| Compound | Symmetry | System | Method | Remark | Result |
|---|---|---|---|---|---|
| bare CoSi2(111), ending in a Si-Co-Si trilayer | - | C atom (bonded to 3 H and N; one of 2 alike) of intact adsorbed SiMe3(NMe2), coverage 0.91 per nm² | PBEsol ΔSCF on r2SCAN+rVV10 geometries | not checked against measurements | C 1s binding energy plus the adsorbate-free surface's work function, minus the 1s binding energy of C bonded to 3 H and one N in gas-phase Me3SiNMe2 -0.37 eV |
| tetragonal SrTiO3 | I4/mcm | vacancy of Sr, charge -1, spin 1/2, about C1 symmetry, nucleus: Sr with 12 O at 2.55 to 3.03 Å, 3.03 Å from the atom with the most spin | r2SCAN on HSE06 geometries | this charge is never the stable one; some of the distortion may be the host's own; the isotropic part lacks core polarization | a<sub>iso</sub>(⁸⁷Sr) 3.91 MHz; b(⁸⁷Sr) (hyperfine convention A∥ = a + 2b) 0.02 MHz |
| the gas-phase dissociation Ni(CO)3(N2)⁺ → Ni(CO)3⁺ + N2 | - | - | ωB97M-V//ωB97X-D3(BJ) | not checked against measurements; far from the other functionals; the double hybrid and the other functionals disagree | ΔE of dissociation at 0 K 0.36 eV |
| amorphous In2O3 | - | O atom (bonded to 3 In; 3.92 Å from the defect) at interstitial H (charge -1; as H on metal; nearest metals In at 1.9 Å, In at 1.9 Å, In at 2.6 Å, In at 2.6 Å and In at 3.8 Å) | HSE06 on r2SCAN geometries | such values missed their lab check; a learned potential made the glass; usually not the lowest form at this charge | ¹⁷O QCC (C_Q) 5.66 MHz |
| clean W(110) surface | - | O atom (bonded to 3 W of the surface) of reacted CO2 (split into CO (on W) and O (on W)), adsorbed at an areal density of 0.88/nm² | RPBE ΔSCF on r2SCAN+rVV10 geometries | not checked against measurements; other products may be lower | O 1s XPS chemical shift referenced to O bonded to C in the free CO<sub>2</sub> molecule after addition of the adsorbate-free surface's work function -5.93 eV |
| the reaction CH2CCC* → CHCCC* + H* on Ru(0001) | - | - | rev-vdW-DF2 | this method missed its lab check | forward activation barrier from the adsorbed reactant 0.62 eV |
| α-cristobalite SiO2(101) with 4.9 single silanols per nm² | - | surface O atom (bonded to H and Si, and to Al of the adsorbate; level with the adsorbate-free surface's top heavy atom) beside the adsorbed product of the step O-AlMe(OiPr)* + H2O → O-Al(OH)(OiPr)* + CH4 (earlier: AlMe2(OiPr) monomer binds at O-H and loses Me as CH4), coverage 0.61 per nm² | r2SCAN ΔSCF on r2SCAN+rVV10 geometries | its lab check passed, but had no case like this; the product may have lower forms | O 1s XPS binding energy referred to the vacuum level of the surface before adsorption and calibrated to a single measured peak 540.16 eV; O 1s core-level shift with respect to the substrate line 2.19 eV; initial-state term of ΔE<sub>B</sub>(O 1s) relative to the substrate line 1.76 eV; final-state (screening) contribution to the O 1s binding energy shift from the substrate line 0.43 eV |
| O vacancy decorated with 2 H atoms near the amorphous HfO<sub>2</sub>/amorphous InGa<sub>3</sub>Zn<sub>2</sub>O<sub>8</sub> interface | - | 0.1 Å into the a-HfO<sub>2</sub> from interface 2 | r2SCAN meta-GGA | one site in one model; the passivant doesn't stay bonded at the defect; this method missed its lab check | bond length O-H (q = +4) 0.970 Å; ω<sub>e</sub> of the O-H stretch, charge state +4 3671 1/cm; anharmonic O-H stretch wavenumber, charge state +4 3489 1/cm; harmonic O–deuterium stretch wavenumber, q = +4 2672 1/cm; anharmonic O–D stretching-mode wavenumber (q = +4) 2575 1/cm |
| titanium trialuminide | No. 139 | B interstitial (B<sub>i</sub>), most stable site, B taken from α-rhombohedral B | RPBE on rescaled r2SCAN geometries | not checked against measurements | solution energy without ZPE correction 0.91 eV |
| oxygen vacancy near the a-Al<sub>2</sub>O<sub>3</sub>/a-In<sub>3</sub>GaZn<sub>2</sub>O<sub>8</sub> interface | - | 2.6 Å into the amorphous In3GaZn2O8 from interface 1, total charge +1, reaction: H in the O vacancy → the vacancy + H on a nearby anion | r2SCAN meta-GGA | one path at one site in one model; an end point may not be fully relaxed; may include a change elsewhere in the stack; more than one step, with one saddle converged; the path dips below its end; the products have a lower arrangement; only H's modes are counted; not checked against measurements | ΔE<sub>ZPE</sub>‡ (forward, H) -0.039 eV; ΔE<sub>ZPE</sub>‡ (forward, D) -0.027 eV; ΔZPE‡_rev (H) -0.187 eV; ZPVE correction to the reverse reaction barrier with D -0.132 eV; zero-point energy correction to the reaction energy, with hydrogen 0.149 eV; ZPE correction to the reaction energy (D) 0.105 eV |
| rutile-type TiO<sub>2</sub> with 2 Y and 1 W substituted on the Ti sublattice per 8-formula-unit cell | - | stress-free orthorhombic cell (Imm2), most stable ordering examined, axes of the rutile prototype with a ≤ b | DFT-LDA | the same calculation in PBEsol on the r2SCAN+rVV10 structure missed its lab check | aa component of the electronic dielectric tensor 5.49; electronic dielectric constant ε<sub>∞</sub> along b 5.49; electronic (ion-clamped) permittivity along c 6.09 |
| gas-phase dissociative ionization e⁻ + GeH3(vinyl) → GeH2(vinyl) + H⁺ + 2 e⁻ | - | - | PBE0-D3(BJ)//ωB97X-D3(BJ) | not checked against measurements | 0 K thermochemical limit for the reaction 17.00 eV |
| aqueous cleavage of the Si-Cl bond of Si(SiH3)3-Cl (a cluster model of silicon after a halogen's etch) by HO2⁻ (keeping its O-O bond) | - | 3 extra explicit H2O, [etchant] = 1 M, associative pathway | PBE0-D3(BJ)/SMD//B3LYP-D4 | this method missed its lab check | Gibbs free energy of the reactant complex relative to the separated reactants at 25 °C 40.4 kJ/mol; free energy of the adduct intermediate relative to the isolated reactants at 25 °C 15.5 kJ/mol; Gibbs free energy ΔG at 25 °C of the second transition state, in which the Si–Cl bond breaks and H is transferred, referenced to infinitely separated reactants 22.8 kJ/mol; Gibbs free energy of the product complex relative to the separated reactants at 25 °C -53.0 kJ/mol |
| gallium-doped 4H-SiC (P6_3mc) containing 1.0×10²¹ cm⁻³ of substitutional Ga_C (2.08% of that sublattice) | - | periodically repeated neutral dopants, h site coordinated by 4 Si, r2SCAN lattice constants of the pristine host, site symmetry 3m, no SOC | TASK on r2SCAN geometries | not checked against measurements; another form is close in energy, and other methods may prefer it | shift upon doping of the lowest component of the split minority-spin CBM -0.128 eV; spectral weight w of the lowest-lying sublevel of the minority-spin conduction-band edge 30 %; doping-induced energy shift of the second-lowest CBM sublevel, minority spin 0.069 eV; 2nd-lowest E<sub>c</sub> sublevel spectral weight (minority spin) 65 % |
| CH<sub>2</sub>OH(ads) → HCHO(ads) + H(ads) on the Mo(111) surface | - | - | optB88-vdW//rev-vdW-DF2 | not checked against measurements | ΔE<sub>r</sub> (each adsorbed species calculated separately) -0.96 eV |
| gaseous ZnCl(dmp) | - | name: chloro(3-dimethylaminopropyl)zinc | ωB97X-D3(BJ) | - | R_Zn–Cl 2.152 Å; centre-to-ligand Zn–C distance 1.971 Å; R_Zn–N 2.198 Å; C–Zn–Cl interatomic angle 165 °; C–Zn–N interatomic angle 90 °; Cl–Zn–N interatomic angle 105 ° |
| Sn in place of one Mo atom 1.5 Å below the Si-terminated Mo3Si(110) surface | - | Sn relaxes off the site | rev-vdW-DF2 | this method missed its lab check on pure metals | energy to substitute tin for molybdenum, with solid α-tin and solid molybdenum as reservoirs 1.15 eV; segregation energy relative to the equivalent site 4.1 Å below the surface (negative if this site is favored) -1.70 eV |
| single Sn-for-Al substitution in the surface plane of CoAl(110) with mixed Al/Co termination | - | - | rev-vdW-DF2 | this method missed its lab check on pure metals; run without spin, though it may be magnetic | energy to substitute tin for aluminum, with solid α-tin and solid aluminum as reservoirs -0.08 eV; segregation energy relative to the equivalent site 4.1 Å below the surface (negative if this site is favored) -1.97 eV |
| interstitial H in amorphous In-Zn oxide (In:Zn = 1:2) | - | - | HSE06 (relaxed in HSE06) | a learned potential made the glass; not checked against measurements; the RPA puts such levels lower in energy; some of its traps are shallow in r2SCAN, and may ionise in a larger cell | standard deviation across samples of the thermodynamic (+1/-1) transition level, each charge state at its most stable site 0.10 eV |
| gas-phase reaction Zr(NMe2)4 + HF → ZrF(NMe2)3 + HNMe2 | - | - | PBE0-D3(BJ) | - | magnitude of the imaginary vibrational frequency at the first-order saddle point 68 1/cm; TS F-H bond distance (cleaving bond) 1.030 Å; TS Zr-N bond distance (cleaving bond) 2.167 Å; R<sub>TS</sub>(N-H) for bond formation 1.450 Å; R<sub>TS</sub>(Zr-F) for bond formation 3.066 Å |
| diamond cubic Si | Fd-3m | interstitial Hf, charge 0, spin 1, about C3v symmetry, nucleus: Si with 4 Si at 2.33 to 2.35 Å, 4.54 Å from the atom with the most spin, mean of 6 alike | HSE06 hybrid DFT | the ground state is unsure; sensitive to the k-mesh; the isotropic part lacks core polarization | ²⁹Si HFC A<sub>xx</sub> (principal value of smallest magnitude) -10.2 MHz; ²⁹Si principal hyperfine coupling constant (intermediate in magnitude) -10.3 MHz; ²⁹Si A-tensor eigenvalue of greatest magnitude -10.7 MHz |
| gas-phase ion-pair formation e⁻ + RhCp(cod) → RhCp⁻ + cod⁺ + e⁻ | - | cod: 1,5-cyclooctadiene | r2SCAN-D4//ωB97X-D3(BJ) | not checked against measurements; the double hybrid and the other functionals disagree | 0 K thermochemical limit for the reaction 11.38 eV |
| clean Cu(111) surface | - | tricarbonyl(2,3-dimethylbutadiene)ruthenium adsorbed on a full inhibitor layer of butylphosphonic acid (bound by BuPO3H2 → PC4H10O3* + ½ H2; 5.4 per nm²), less one molecule per cell,, simulation cell cross-section 1.48 nm² | r2SCAN+rVV10 | the reference layer relaxed to a lower form | smallest adsorbate–inhibitor H–H separation 2.16 Å; Δz of the precursor's Ru from the undisturbed layer's top heavy atom, positive above it 2.5 Å; net Bader charge of the adsorbed molecule -0.01 e |
| polar orthorhombic (Pca21) ZrO<sub>2</sub> with Ti on 6.25% of the cation sites | - | film orientation (111), biaxial strain -3%, one Zr<sub>30</sub>Ti<sub>2</sub>O<sub>64</sub> SQS, switching path: uniform, polar ↔ spacer layer swap | DFT-LDA | the same calculation in r2SCAN+rVV10 missed its lab check; real films switch at far lower fields | E<sub>c</sub>,int from the path's maximum slope, forward direction 10.7 MV/cm; theoretical intrinsic coercivity from the steepest slope of the polarization-reversal path, backward 10.7 MV/cm |